Simulation summary

Mo2 S2 Se1 Te1 [Cm], -1% biaxial strain parallel to (100) by HSE06+D3(BJ) → computed bandgap 0.95 eV
alpha-SnS [Pnma] by PBE0-1/3 → computed bandgap 2.39 eV; vs observed: band gap 1.09 eV (Pnma)